Computed values

Calculations on SrLaCuSeS2 [No. 63] with r2SCAN+rVV10 yield a centroid of the occupied Se 4p PDOS (E_VBM = 0) of -2.63 eV, a 3p orbital population per S atom (occupied states) of 5.0 and a centroid of the occupied S 3p PDOS (E_VBM = 0) of -2.44 eV.
Calculations on CsGaSb2 [C2/c] with r2SCAN+rVV10 yield a centroid of the occupied Sb 5s PDOS (E_VBM = 0) of -9.11 eV, a 5p orbital population per Sb atom (occupied states) of 3.5 and a centroid of the occupied Sb 5p PDOS (E_VBM = 0) of -2.48 eV.
Calculations on BaSnS2 [Pnma] with r2SCAN+rVV10 yield a centroid of the occupied S 3p PDOS (E_VBM = 0) of -2.32 eV.
Calculations on Rb2Y4Cu4S9 [No. 12] with r2SCAN meta-GGA yield a centroid of the occupied S 3p PDOS (E_VBM = 0) of -3.22 eV.
Calculations on TlAg3S2 [No. 60] with r2SCAN meta-GGA yield a centroid of the occupied S 3p PDOS (E_VBM = 0) of -2.82 eV.
Calculations on BiMnSn2Te5 [No. 4] with r2SCAN+rVV10 yield a centroid of the occupied Sn 5s PDOS (E_VBM = 0) of -6.17 eV, a 5p orbital population per Sn atom (occupied states) of 2.0, a 5s orbital population per Te atom (occupied states) of 1.8, a centroid of the occupied Te 5s PDOS (E_VBM = 0) of -11.08 eV, a 5p orbital population per Te atom (occupied states) of 4.4 and a centroid of the occupied Te 5p PDOS (E_VBM = 0) of -2.56 eV.
Calculations on K3Na2TlBr6 [No. 12] with r2SCAN+rVV10 yield a centroid of the occupied Br 4p PDOS (E_VBM = 0) of -1.52 eV.
Calculations on AgCu2PS4 [I-42m] with r2SCAN meta-GGA yield a centroid of the occupied S 3p PDOS (E_VBM = 0) of -4.18 eV.
With r2SCAN meta-GGA, we obtain for NaAg2Bi3S6 [C2/m] a centroid of the occupied S 3p PDOS (E_VBM = 0) of -2.78 eV.
Calculations on RbLaZnS3 [No. 63] with r2SCAN+rVV10 yield a centroid of the occupied Zn 3d PDOS (E_VBM = 0) of -5.86 eV, a 3p orbital population per S atom (occupied states) of 5.0 and a centroid of the occupied S 3p PDOS (E_VBM = 0) of -1.31 eV.
With r2SCAN+rVV10, we obtain for pseudocubic cadmium indium selenide a centroid of the occupied Se 4p PDOS (E_VBM = 0) of -1.92 eV.
With r2SCAN+rVV10, we obtain for CsAgWS4 [No. 11] a centroid of the occupied S 3p PDOS (E_VBM = 0) of -2.45 eV.
With r2SCAN+rVV10, we obtain for KAmBr3 [Cmcm] a centroid of the occupied Br 4p PDOS (E_VBM = 0) of -4.64 eV.
With r2SCAN+U+rVV10, we obtain for RbTlNiBr6 [P312] a centroid of the occupied Ni 3d PDOS (E_VBM = 0) of -3.21 eV, a 4p orbital population per Br atom (occupied states) of 5.4 and a centroid of the occupied Br 4p PDOS (E_VBM = 0) of -1.34 eV.
Calculations on CsSnSbS3 [No. 11] with r2SCAN+rVV10 yield a centroid of the occupied Sb 5s PDOS (E_VBM = 0) of -8.39 eV, a 5p orbital population per Sb atom (occupied states) of 2.5, a 3p orbital population per S atom (occupied states) of 4.7 and a centroid of the occupied S 3p PDOS (E_VBM = 0) of -2.31 eV.
With r2SCAN+rVV10, we obtain for SrSn3Te4 [Cmmm] a centroid of the occupied Te 5p PDOS (E_VBM = 0) of -2.76 eV.
With r2SCAN+rVV10, we obtain for LuHCl2 [No. 194] a centroid of the occupied Cl 3p PDOS (E_VBM = 0) of -2.71 eV.
Calculations on 0D cesium antimony iodide with r2SCAN+rVV10 yield a centroid of the occupied I 5p PDOS (E_VBM = 0) of -1.93 eV.
With r2SCAN+rVV10, we obtain for BeCdSn2As4 [I-4] a centroid of the occupied As 4s PDOS (E_VBM = 0) of -10.98 eV, a 4p orbital population per As atom (occupied states) of 3.8 and a centroid of the occupied As 4p PDOS (E_VBM = 0) of -2.84 eV.
With r2SCAN+rVV10, we obtain for CsPaCl14 [No. 1] a centroid of the occupied Cl 3p PDOS (E_VBM = 0) of -2.15 eV.
Calculations on CsBi2Br7 [P-1] with r2SCAN+rVV10 yield a centroid of the occupied Br 4p PDOS (E_VBM = 0) of -1.40 eV.
With r2SCAN+rVV10, we obtain for NaAgSnBr6 [No. 149] a centroid of the occupied Br 4p PDOS (E_VBM = 0) of -2.36 eV.
With r2SCAN+rVV10, we obtain for C6H16Cl2P2Sn [No. 2] a centroid of the occupied H 1s PDOS (E_VBM = 0) of -5.56 eV, a 3p orbital population per Cl atom (occupied states) of 5.6 and a centroid of the occupied Cl 3p PDOS (E_VBM = 0) of -1.73 eV.
With r2SCAN+rVV10, we obtain for tetradymite (Bi14Te13S8) [R-3] a centroid of the occupied Te 5p PDOS (E_VBM = 0) of -2.16 eV, a 3p orbital population per S atom (occupied states) of 4.7 and a centroid of the occupied S 3p PDOS (E_VBM = 0) of -2.67 eV.
Calculations on Cs3Sn2Br7 [No. 139] with r2SCAN+rVV10 yield a centroid of the occupied Br 4p PDOS (E_VBM = 0) of -3.46 eV.
With r2SCAN+rVV10, we obtain for K2As2Se3S [No. 1] a centroid of the occupied Se 4p PDOS (E_VBM = 0) of -1.93 eV, a 3p orbital population per S atom (occupied states) of 4.8 and a centroid of the occupied S 3p PDOS (E_VBM = 0) of -1.82 eV.
Calculations on PbHg2S2I2 [P4/mbm] with r2SCAN+rVV10 yield a centroid of the occupied S 3p PDOS (E_VBM = 0) of -2.56 eV, a 5p orbital population per I atom (occupied states) of 5.5 and a centroid of the occupied I 5p PDOS (E_VBM = 0) of -1.35 eV.
With r2SCAN meta-GGA, we obtain for CrPaS4 [No. 15] a centroid of the occupied S 3p PDOS (E_VBM = 0) of -2.44 eV.
Calculations on Ba2GdInS5 [Cmc21] with r2SCAN+rVV10 yield a centroid of the occupied In 5s PDOS (E_VBM = 0) of -6.08 eV, a 5p orbital population per In atom (occupied states) of 1.6, a 3p orbital population per S atom (occupied states) of 5.0 and a centroid of the occupied S 3p PDOS (E_VBM = 0) of -1.46 eV.
Calculations on KLiBiCl5 [C2/c] with r2SCAN+rVV10 yield a centroid of the occupied Cl 3p PDOS (E_VBM = 0) of -1.60 eV.
With r2SCAN+rVV10, we obtain for BaLaAgTe3 [No. 63] a centroid of the occupied La 4f PDOS (E_VBM = 0) of -1.06 eV, a 5s orbital population per Te atom (occupied states) of 1.8, a centroid of the occupied Te 5s PDOS (E_VBM = 0) of -10.34 eV, a 5p orbital population per Te atom (occupied states) of 4.9 and a centroid of the occupied Te 5p PDOS (E_VBM = 0) of -1.86 eV.
With r2SCAN+rVV10, we obtain for SrAu2GeSe4 [No. 23] a centroid of the occupied Se 4p PDOS (E_VBM = 0) of -3.41 eV.